Computed values

Task: estimate the r2SCAN+rVV10 result for the (100) surface plane of cadmium diarsenide (CdAs₂) [I4₁22] (top layer As, then 2 Cd, from the bulk band edges).
Answer: ionization potential 5.34 eV

Q: What does DFT-HSE06 give for the MnZnS₂ (112̄0) surface [P3m1] (top layer MnZnS2, then MnZnS2, from the bulk band edges)?
A: The ionization potential is 6.58 eV.

Task: estimate the DFT-r2SCAN result for the RbZn₂HP₂O₈ (010) surface [P1̄] (top layer O, then ZnO, from the bulk band edges).
Answer: ionization potential 6.82 eV

Task: estimate the DFT-r2SCAN result for the (100) surface plane of magnesium tetraphosphide (MgP₄) [P2₁/c] (top layer half a layer of Mg, then P, from the bulk band edges).
Answer: ionization potential 4.07 eV

Task: estimate the DFT-HSE06 result for the (011) surface plane of chromium(III) nitride (CrN) [Immm] (top layer half a layer of N, then Cr, from the bulk band edges).
Answer: ionization potential 6.73 eV

Task: estimate the DFT-HSE06 result for the HfCa₆O₈ (210) surface [Fm3̄m] (top layer O, then 2 Ca (out of Ca₂HfO₂) and O, from the bulk band edges).
Answer: ionization potential 5.45 eV

Q: What does DFT-HSE06 give for the CuMnP₂O₈ (010) surface [P2₁/m] (top layer O, then O, CuMnP₂O₄ and 2 O, from the bulk band edges)?
A: The ionization potential is 9.01 eV.

Q: What does DFT-r2SCAN give for the Mg₂CaAs₂ (101̄2) surface [P3̄m1] (top layer half a layer of Ca, then Mg, from the bulk band edges)?
A: The ionization potential is 3.56 eV.

Task: estimate the DFT-r2SCAN result for the Mo₂FeS₄ (101̄) surface [C2/c] (top layer 2 S, then S, from the bulk band edges).
Answer: ionization potential 4.81 eV

Q: What does DFT-r2SCAN give for the (010) surface of BiMg2VO6 [Cmcm] (ending in half a plane of O over BiMg2, from the bulk band edges)?
A: The ionization potential is 5.22 eV.

Task: estimate the DFT-HSE06 result for the SnCaO₂S (100) surface [P4mm] (top layer half a layer of SnOS, then CaO, from the bulk band edges).
Answer: ionization potential 6.58 eV

Q: What does DFT-HSE06 give for the ordered Hg₀.₅Cd₀.₅O (112̄0) surface [R3̄m] (top layer HgCdO₂, then HgCdO₂, from the bulk band edges)?
A: The ionization potential is 5.97 eV.